When a Ga atom (bonded to 5 O; to 4 O without the defect; 2.64 Å from the defect) at interstitial H (charge -1; as a hydroxyl; nearest metals In at 2.4 Å, Zn at 2.5 Å, Ga at 2.6 Å, Zn at 2.9 Å and In at 3.0 Å) in amorphous InGaZnO$_{4}$ is calculated with HSE06 on r2SCAN geometries (remark: such values missed their lab check; a learned potential made the glass; the structure isn't a minimum in HSE06; it may ionize in a larger cell; metals trap two of the electrons, and in HSE06 such forms are almost never as stable as charge +1), the quadrupole coupling C_Q of ⁷¹Ga is -16.8 MHz.